Calculated properties

Crystal; System; Method; Remark; Result
Al(CH3)3_ads → Al(CH3)2_ads + CH3_ads on the Rh(111) slab (areal density of preadsorbed CH3 = 3.0 nm⁻²); surface cell area 1.01 nm²; harmonic transition-state theory on rev-vdW-DF2; "this method missed its lab check on clean surfaces' barriers; the layer rearranges into a higher form than its reference, and a lower one may exist; the search may have missed a lower arrangement of the layer; only an estimate, as no saddle converged; may be too fast, as any rise to the separated fragments isn't counted"; "decadic logarithm of the forward rate coefficient in s⁻¹ at 200 °C 11.4; decadic logarithm of the forward rate coefficient in s⁻¹ at 300 °C 11.7; decadic logarithm of the forward rate coefficient in s⁻¹ at 400 °C 11.9; base-10 logarithm of the reaction probability per incident gas molecule at 300 °C, if not blocked by the layer 0.0"
the reaction cyclo[C(CH)CHCHCHCHCH]* → cyclo[C(C)CHCHCHCHCH]* + H* on Mo(110); -; harmonic transition-state theory on RPBE//rev-vdW-DF2; -; "decadic logarithm of the forward rate coefficient in s⁻¹ at 200 °C 7.7; decadic logarithm of the forward rate coefficient in s⁻¹ at 300 °C 8.7; decadic logarithm of the forward rate coefficient in s⁻¹ at 400 °C 9.4; log10 of the site-normalized backward rate constant in s⁻¹ at unit coverages, 300 °C 5.8"
dissociation of surface-bound cyclo[C(CHC)CHCHCHCH] into cyclo[C(CHC)CCHCHCH]* and H* on RuAl(100) terminated by Al; -; harmonic transition-state theory on r²SCAN+rVV10//rev-vdW-DF2; "the same calculation in rev-vdW-DF2 missed its lab check on barriers; the program warned about an electronic state"; "decadic logarithm of the forward rate coefficient in s⁻¹ at 200 °C -2.7; decadic logarithm of the forward rate coefficient in s⁻¹ at 300 °C -0.1; decadic logarithm of the forward rate coefficient in s⁻¹ at 400 °C 1.8; log10 of the site-normalized backward rate constant in s⁻¹ at unit coverages, 300 °C 4.5"
reaction Mo((CH3)3CN)* → Mo(CH3C(CH2)(CH3)N)* + H* on Mo/N-terminated β-Mo2N(001); -; harmonic transition-state theory on rev-vdW-DF2; "this method missed its lab check on barriers; the program warned about an electronic state"; "decadic logarithm of the forward rate coefficient in s⁻¹ at 200 °C 4.7; decadic logarithm of the forward rate coefficient in s⁻¹ at 300 °C 6.0; decadic logarithm of the forward rate coefficient in s⁻¹ at 400 °C 7.0"
the reaction cyclo[C(CHC)CHCCHCHCH]* + O* → cyclo[C(CHC)CCCHCHCH]* + OH* on Ru(10-11); -; harmonic transition-state theory on optB88-vdW//rev-vdW-DF2; "the same calculation in rev-vdW-DF2 missed its lab check on barriers; the barrier may be too low, as DFT didn't follow the whole path"; "log10 of the forward rate constant in site⁻¹ s⁻¹ at 200 °C and unit coverages -3.7; log10 of the forward rate constant in site⁻¹ s⁻¹ at 300 °C and unit coverages -0.7; log10 of the forward rate constant in site⁻¹ s⁻¹ at 400 °C and unit coverages 1.3; log10 of the site-normalized backward rate constant in s⁻¹ at unit coverages, 300 °C 2.3"
elementary step Al(C2H5)2* + ScCl3* → Al(C2H5)2Cl* + ScCl2* on Al/Sc-terminated Al3Sc(111); -; harmonic transition-state theory on rev-vdW-DF2; "this method missed its lab check on barriers; a lower path, on which other bonds change too, may exist; only an estimate, as no saddle converged"; "log10 of the forward rate constant in site⁻¹ s⁻¹ at 200 °C and unit coverages 1.2; log10 of the forward rate constant in site⁻¹ s⁻¹ at 300 °C and unit coverages 3.1; log10 of the forward rate constant in site⁻¹ s⁻¹ at 400 °C and unit coverages 4.4; log10 of the site-normalized backward rate constant in s⁻¹ at unit coverages, 300 °C 9.1"
the reaction Ir(MeCp)(chd)* → Ir(cyclo[CH2CHCHCHCHCH])(MeCp)* + H* on Ir(211); chd: 1,3-cyclohexadiene; harmonic transition-state theory on optB88-vdW//rev-vdW-DF2; "the same calculation in rev-vdW-DF2 missed its lab check on barriers; DFT didn't follow the whole path"; "decadic logarithm of the forward rate coefficient in s⁻¹ at 200 °C 2.0; decadic logarithm of the forward rate coefficient in s⁻¹ at 300 °C 3.8; decadic logarithm of the forward rate coefficient in s⁻¹ at 400 °C 5.1; log10 of the reactive sticking coefficient at 300 °C 0.0"
reaction Si2H6* → SiH3SiH2* + H* on Si-terminated tetragonal MoSi2(112) precovered with 4.0 N(CH3)2 per nm²; surface cell area 1.24 nm²; harmonic transition-state theory on rev-vdW-DF2; "this method missed its lab check on clean surfaces' barriers; the barrier may be too high, as the path starts above the reactants' lowest state; the saddle is mainly another motion than the bond's breaking"; "decadic logarithm of the forward rate coefficient in s⁻¹ at 200 °C -0.2; decadic logarithm of the forward rate coefficient in s⁻¹ at 300 °C 1.7; decadic logarithm of the forward rate coefficient in s⁻¹ at 400 °C 3.0; log10 of the site-normalized backward rate constant in s⁻¹ at unit coverages, 300 °C -0.4; base-10 logarithm of the reaction probability per incident gas molecule at 300 °C, if not blocked by the layer -11.0"
surface reaction H2* + O* → OH* + H* on the Si-terminated Mo3Si(110) surface; -; harmonic transition-state theory on r²SCAN+rVV10//rev-vdW-DF2; the same calculation in rev-vdW-DF2 missed its lab check on barriers; "log10 of the forward rate constant in site⁻¹ s⁻¹ at 200 °C and unit coverages 7.8; log10 of the forward rate constant in site⁻¹ s⁻¹ at 300 °C and unit coverages 8.6; log10 of the forward rate constant in site⁻¹ s⁻¹ at 400 °C and unit coverages 9.2; log10 of the site-normalized backward rate constant in s⁻¹ at unit coverages, 300 °C 9.2"
reaction Ni(CH3N(CH3)CHCH(CH3)O)(dmap)* → Ni(dmap)* + CH3N(CH3)CHCH(CH3)O* on Ni/Si-terminated NiSi(111); dmap: 1-dimethylamino-2-propoxide; harmonic transition-state theory on optB88-vdW//rev-vdW-DF2; "the same calculation in rev-vdW-DF2 missed its lab check on barriers; the saddle has no imaginary mode on a rigid slab; the barrier may be too low, as DFT didn't follow the whole path"; "decadic logarithm of the forward rate coefficient in s⁻¹ at 200 °C 10.7; decadic logarithm of the forward rate coefficient in s⁻¹ at 300 °C 11.1; decadic logarithm of the forward rate coefficient in s⁻¹ at 400 °C 11.4; log10 of the site-normalized backward rate constant in s⁻¹ at unit coverages, 300 °C -2.1"
the reaction cyclo[C(CH2CH3)(SiCl2)CHCHCHCH]* → cyclo[C(CH2CH3)(SiCl)CHCHCHCH]* + Cl* on Ni-terminated δ-Ni2Si(100) (axes b < a < c); -; harmonic transition-state theory on optB88-vdW//rev-vdW-DF2; the same calculation in rev-vdW-DF2 missed its lab check on barriers; "decadic logarithm of the forward rate coefficient in s⁻¹ at 200 °C 9.8; decadic logarithm of the forward rate coefficient in s⁻¹ at 300 °C 10.3; decadic logarithm of the forward rate coefficient in s⁻¹ at 400 °C 10.7; log10 of the site-normalized backward rate constant in s⁻¹ at unit coverages, 300 °C 10.3"
splitting of SiH3SiH2SiH2* into SiH3SiH2* and SiH2* on the NbSi2(10-12) surface with silicon as the outermost layer; -; harmonic transition-state theory on optB88-vdW//rev-vdW-DF2; the same calculation in rev-vdW-DF2 missed its lab check on barriers; "decadic logarithm of the forward rate coefficient in s⁻¹ at 200 °C 9.4; decadic logarithm of the forward rate coefficient in s⁻¹ at 300 °C 10.2; decadic logarithm of the forward rate coefficient in s⁻¹ at 400 °C 10.8; log10 of the site-normalized backward rate constant in s⁻¹ at unit coverages, 300 °C 7.6"
surface reaction cyclo[CH2CH2CH2CH2CH](ads) → cyclo[CH2CH2CH2CHCH](ads) + H(ads) on Co(0001); -; harmonic transition-state theory on optB88-vdW//rev-vdW-DF2; the same calculation in rev-vdW-DF2 missed its lab check on barriers; "decadic logarithm of the forward rate coefficient in s⁻¹ at 200 °C 12.1; decadic logarithm of the forward rate coefficient in s⁻¹ at 300 °C 12.3; decadic logarithm of the forward rate coefficient in s⁻¹ at 400 °C 12.4; log10 of the site-normalized backward rate constant in s⁻¹ at unit coverages, 300 °C 8.3"
the reaction W(C2H5)F4* → W(C2H5)F3* + F* on W(110); -; harmonic transition-state theory on r²SCAN+rVV10//rev-vdW-DF2; "the same calculation in rev-vdW-DF2 missed its lab check on barriers; no saddle, as the path falls straight to the products"; "decadic logarithm of the forward rate coefficient in s⁻¹ at 200 °C 12.8; decadic logarithm of the forward rate coefficient in s⁻¹ at 300 °C 12.8; decadic logarithm of the forward rate coefficient in s⁻¹ at 400 °C 12.9; log10 of the site-normalized backward rate constant in s⁻¹ at unit coverages, 300 °C 7.9"
reaction TiF* → Ti* + F* on Si/Ti-terminated C54-TiSi2(131) (axes a < b < c); -; harmonic transition-state theory on optB88-vdW//rev-vdW-DF2; the same calculation in rev-vdW-DF2 missed its lab check on barriers; "decadic logarithm of the forward rate coefficient in s⁻¹ at 200 °C 0.2; decadic logarithm of the forward rate coefficient in s⁻¹ at 300 °C 2.4; decadic logarithm of the forward rate coefficient in s⁻¹ at 400 °C 4.0; log10 of the site-normalized backward rate constant in s⁻¹ at unit coverages, 300 °C 6.8"